With HSE06 on r2SCAN geometries, we obtain for interstitial Li at the C core of the basal 90° Shockley partial in SiC (P63mc) (4H polytype, Burgers vector 1/3⟨1-100⟩, line along ⟨11-20⟩, glide plane (0001), core structure: glide set, with the double-period reconstruction, one defect per 12.3 Å of line) (remark: the same calculation in r2SCAN missed its lab check in Si) a binding energy to the dislocation (positive if they attract, charge +1) of 0.86 eV. With HISS + transition-state theory with a kT/h prefactor, we obtain for an O₂Si≡Si• centre near the SiO₂/Si(111) interface (1.4 Å into the amorphous SiO2 from interface 1, total charge 0, reaction: Si-H → H in one of that atom's back bonds) (remark: one path at one site in one model; the bonds that change differ from those named; a lower spin state wasn't relaxed; the same calculation in HSE06 missed its lab check) a log10 of the zero-point-corrected forward rate per second (at 125 °C) of -23.9, a log10 of the zero-point-corrected forward rate per second (at 400 °C) of -8.6, a log10 of the zero-point-corrected reverse rate per second (at 125 °C) of 2.6 and a log10 of the zero-point-corrected reverse rate per second (at 400 °C) of 7.0. With rev-vdW-DF2, we obtain for CH₃ adsorbed on CO-precovered Ir(211) with 9.1 CO per nm² (periodic surface cell of 1.09 square nanometres) a net Bader charge on the adsorbate of -0.09 e, a work function change on adsorption of -0.05 eV and a highest harmonic wavenumber of the adsorbate of 3073 cm-1. Calculations on (100) cleavage through a layer of substitutional Sn on Cu sites in Cu (Fm-3m) (1 Sn per 4 primitive in-plane unit cells (planar density 3.92 × 10¹⁴ cm⁻²), electrically neutral cell, fracture plane between layers 1.79 Å apart, Sn inside the crystal before fracture) with DFT-r2SCAN (remark: estimated from the stress that remains) yield an expansion normal to the sheet of 0.32 Å. With LAK ΔSCF on r2SCAN geometries, we obtain for a Zn atom (with a share of the trapped electrons; neighbours O at 1.99, 2.03 and 2.10 Å; nearest metal Zn at 2.64 Å; 2.45 Å from the defect) at interstitial H (charge -1; as a hydroxyl; nearest metals Zn at 2.4 Å, Zn at 2.6 Å, Zn at 2.6 Å, Zn at 2.6 Å and Zn at 2.7 Å) in amorphous Ga-Zn-O with Ga:Zn = 1:2 (remark: not checked against measurements; a learned potential made the glass; metals trap two of the electrons, and in HSE06 such forms are almost never as stable as charge +1; includes a lasting rearrangement of the glass; without the cell's charged background, about 0.2 eV higher per unit of positive charge) a core-level Zn 2p binding-energy shift (relative to its element's mean in the defect-free film) of 0.02 eV. Calculations on interstitial H near the interface of SiO2 on the polar faces of 4H-SiC (model 3) (2.0 Å into the amorphous SiO2 from interface 2, the C face, (000-1), of 4H-SiC against SiO2, bonded to 1 C at charge +1, bonded to 1 C at charge -1) with DFT-HSE06 (remark: one site in one model; its depth differs with its charge) yield a net spin moment (charge state -1) of 0.00 μB, a length of the H atom's shortest bond, to C (charge state -1) of 1.090 Å and an intrinsic atomic orbital (IAO) charge of the H atom (charge state -1) of 0.20 e. Calculations on the aqueous cleavage of the Si-O bond of Si(CH₂NH₂)(OH)₂-OSiH₃ (a cluster model of a low-k film or a silane's monolayer) by H₃PO₄ (3 additional explicit H₂O, etchant at 1 mol L⁻¹, associative reaction path) with LC-ωPBE-D3(BJ)/SMD//B3LYP-D4 (remark: this method missed its lab check) yield a Gibbs energy barrier at 25 °C (largest rise from the reactants or any minimum reached first) of 43.5 kJ/mol and a log10 of the Eyring rate per bond in s⁻¹ (25 °C, 1 mol/L of etchant) of 5.2. With PBEsol (partly with r2SCAN force constants) + T-matrix and Boltzmann transport, we obtain for interstitial Na in C (Fd-3m) (charge -1, no free-carrier scattering, 1e20 defects/cm³) (remark: the same calculation in r2SCAN missed its lab check on dopants that give free carriers; from a small supercell, whose images affect the defect strongly) a lattice thermal conductivity at 200 K of 950 W/(m K), a lattice thermal conductivity at 400 K of 378 W/(m K) and a lattice thermal conductivity at 600 K of 317 W/(m K). Calculations on the acetylacetonate complex Rh(acac)(CO)₂* splitting into Rh(acac)(CO)* and CO* on Rh(211) precovered to 5.6 Al per nm² (1.78 nm² cell, acac: acetylacetonate) with harmonic transition-state theory on optB88-vdW//rev-vdW-DF2 (remark: the same calculation in rev-vdW-DF2 missed its lab check on clean surfaces' barriers; may be too fast, as any rise to the separated fragments isn't counted) yield a log10 of the reaction probability per collision from the gas (300 °C) of 0.0. Calculations on titanium-site nickel in macedonite (PbTiO₃) with DFT-HSE06 (remark: this method missed its lab check on levels) yield a zero phonon line (electron capture at charge -1) of 2.74 eV, a relaxation energy (electron capture at charge -1) of 0.97 eV, a mean phonon energy (electron capture at charge -1) of 54 meV, a lower bound on the Huang Rhys factor (electron capture at charge -1) of 17.9, a classical barrier to nonradiative capture (electron capture at charge -1) of 0.81 eV and an emission peak if radiative (electron capture at charge -1) of 1.77 eV. Calculations on scission of surface-bound CHC into surface-bound CH and a carbon adatom on the Si/Ti termination of Ti₅Si₃(0001) with r2SCAN+rVV10//rev-vdW-DF2 (remark: the same calculation in rev-vdW-DF2 missed its lab check; run without spin, with rev-vdW-DF2's change with spin added; the program warned about an electronic state) yield an activation barrier from the adsorbed reactant of 2.07 eV. With ωB97M-V/SMD//B3LYP-D4, we obtain for the third intermediate in the aqueous cleavage of the Si-O bond of SiF3-OTi(OH)3 (a cluster model of a silicate of Ti) by HF2⁻ (3 further explicit waters, etchant at 1 mol/L, associative path; at this point: adduct) a Si-O Wiberg bond order (bond to the leaving group) of 0.48, an intrinsic atomic orbital charge on the central Si of 1.99 e and an intrinsic atomic orbital charge on the leaving O of -0.83 e. Calculations on the reaction Cu(hfac)(cod)(g) + 1/2 [AlI3]2(g) + 10 H2(g) → CuAl(s) + cod(g) + CH3CCH(g) + C2H4(g) + 2 H2O(g) + 6 HF(g) + 3 HI(g) (cod: 1,5-cyclooctadiene, hfac: hexafluoroacetylacetonate) with rev-vdW-DF2 (remark: this method missed its lab check, putting depositions too far uphill) yield an electronic reaction energy of 0.20 eV, a reaction free energy with each gas at 1 bar (200 °C) of -1.78 eV, a reaction free energy with each gas at 1 bar (300 °C) of -2.39 eV and a reaction free energy with each gas at 1 bar (400 °C) of -2.98 eV. Calculations on H₃PO₄-promoted aqueous hydrolysis of the Si–H bond in a Si(SiH₃)₂F-H cluster representing silicon (3 additional explicit H₂O, etchant at 1 mol L⁻¹, associative reaction path) with PBE0-D3(BJ)/SMD//B3LYP-D4 (remark: this method missed its lab check; in ωB97M-V/SMD it lies below a neighboring minimum, so is no barrier from that side) yield a Gibbs energy of the second transition state relative to the separated reactants (H transfer, 25 °C) of 52.7 kJ/mol. With DFT-r2SCAN, we obtain for an O atom (bonded to 3 In; 3.74 Å from the defect) at an O vacancy (charge 0; the missing O was bonded to 3 In; nearest metals In at 1.7 Å, In at 2.3 Å, In at 2.5 Å, In at 3.0 Å and In at 3.2 Å) in amorphous In-Zn oxide (In:Zn = 2:1) (remark: not checked against measurements; a learned potential made the glass; the structure isn't a minimum in HSE06; with the core hole its sign may differ) an initial-state O 1s binding-energy shift (relative to its element's mean in the defect-free film) of 0.18 eV and an initial-state O 1s binding-energy shift (relative to the same atom without the defect) of 0.05 eV. With RPBE ΔSCF on r2SCAN+rVV10 geometries, we obtain for a C atom (in CH3; bonded to 3 H, and to Ti of the surface) of the adsorbed product of the step GaMe3 → GaMe2* + Me* on bare TiN(100) (coverage 0.86 per nm²) (remark: not checked against measurements; the program warned about the relaxation's electronic state; the product may have lower forms) a core-level C 1s binding-energy shift (relative to C bonded to 3 H and Ga in gaseous GaMe3, after adding the adsorbate-free surface's work function) of -3.85 eV. With transition-state theory on HSE06-D3(BJ)//r2SCAN+rVV10, we obtain for the etch step (*N)2(*NH)SiCl + HF(g) + HF(g) → (*N)2SiClF + *NH2 + HF(g) (HF breaking the Si-N back bond (to *NH), with a second HF as the proton's relay) on β-Si₃N₄(0001) with 6.0 × 10¹⁴ Cl/cm² and 6.0 × 10¹⁴ NH/cm² (lateral cell size: 1.50 nm²) (remark: r2SCAN+rVV10 missed its lab check on barriers; a higher saddle may lie on the way; the path runs on past a lower adduct; the products lie above the transition state; this method's largest rise lies between other states) a log10 of the rate constant of crossing the barrier in s⁻¹ (from the adsorbed state, 25 °C) of -18.2, a log10 of the rate constant of crossing the barrier in s⁻¹ (from the adsorbed state, 250 °C) of -5.4 and a log10 of the rate constant of crossing the barrier in s⁻¹ (from the adsorbed state, 600 °C) of 1.4. With HSE06-D3(BJ)//r2SCAN+rVV10, we obtain for the reaction Sn (adatom) + Al (top layer) → Sn (top layer) + Al (adatom) (incorporation of an adatom) on clean AlAs(110) surface (computational cell spanning 1.36 nm^2) (remark: not checked against measurements) an incorporation energy (negative if favourable) of 0.29 eV. Calculations on the reaction Si2H6* → SiH3SiH2* + H* on Si-terminated NbSi2(10-12) precovered with 9.1 Cl per nm² (1.53 nm² cell) with harmonic transition-state theory on rev-vdW-DF2 (remark: this method missed its lab check on clean surfaces' barriers; the surface itself rearranges; the layer rearranges into a lower form than its reference; an adsorbed state may be short-lived; it may split as it lands; the layer has a lower arrangement that the search missed; counts from the reactant's rearranged layer; the top may be too high, as its layer is in a higher form than the reactant's; the search may have missed a lower arrangement of the layer; may include a further rebuilding of the surface; the barrier may be far too high, as the top wasn't joined to the reactant; getting through the layer probably has a higher barrier; no saddle, as the path falls straight to the products) yield a log10 of the forward rate constant in s⁻¹ (200 °C) of 1.1, a log10 of the forward rate constant in s⁻¹ (300 °C) of 2.7 and a log10 of the forward rate constant in s⁻¹ (400 °C) of 3.8. With ωB97M-V/SMD//B3LYP-D4 with 12 explicit outer waters, we obtain for the binding of C₂O₄²⁻ to [Mn(H₂O)₆]³⁺ in water to give [Mn(C₂O₄)(H₂O)₄]⁺ and 2 H₂O (ligand, in any protonation state: oxalate) (remark: this method missed its lab check; the method's mean absolute error on like measurements is 2.5 log units) a log10 of the binding constant at 25 °C of 13.8 and a standard Gibbs energy of reaction at 25 °C of -78.5 kJ/mol. With r2SCAN on HSE06 geometries, we obtain for copper in an interstitial position next to hafnium-site aluminum in monoclinic HfO₂ (charge -1, spin 1/2, about C1 symmetry, nucleus: O with 4 Hf at 2.08 to 2.29 Å, 2.47 Å from the atom with the most spin) (remark: this charge is never the stable one) a quadrupole coupling eQVzz/h of ¹⁷O of -0.83 MHz and a net spin on the atom (in its Voronoi cell) of 0.069 electrons. Calculations on a Ga atom (bonded to 4 O; 2.93 Å from the defect) at an O vacancy holding two H (charge +2; as one H on metal and a hydroxyl; the missing O was bonded to 1 In, 1 Ga and 2 Zn; nearest metals Zn at 1.9 Å, Zn at 2.0 Å, Ga at 2.2 Å, In at 2.4 Å and Ga at 3.5 Å) in a-InGaZnO (In:Ga:Zn = 1:4:1) with LAK on r2SCAN geometries (remark: such values missed their lab check; a learned potential made the glass; the structure isn't a minimum in HSE06) yield a quadrupole coupling C_Q of ⁷¹Ga of 19.1 MHz. With r2SCAN on r2SCAN+rVV10 geometries, we obtain for intact adsorbed acetic acid on (0001) surface of AlN with three fluorine atoms for every four outermost aluminum atoms (adsorbate coverage of 1.00 per nm²) (remark: the slab has an unscreened polarization field; a bond of the surface opens) a shift of the vacuum level by the adsorbate (relative to the adsorbate-free surface) of -0.28 eV. With ωB97X-D3(BJ), we obtain for the gas-phase protolysis Mo(NH2)2Cl3 + NH3 → Mo(NH2)3Cl2 + HCl a Mo-Cl distance (reacting bond in the first reactant) of 2.30 Å, a Mo-Cl Mayer bond order (reacting bond in the first reactant) of 1.10, a Hirshfeld charge on the Mo in the first reactant of 0.72 e, a H-N distance (reacting bond in the second reactant) of 1.01 Å and a H-N Mayer bond order (reacting bond in the second reactant) of 1.00.